{"formula": "SnPb3STe2Se", "sg": "#6", "xc": "optB88-vdW", "remark": "doubtful: it includes the strain energy of another functional's geometry", "energy of mixing from SnPb3STe3 and SnPb3SSe3 in the Pmm2 structure [meV/atom]": 3.822}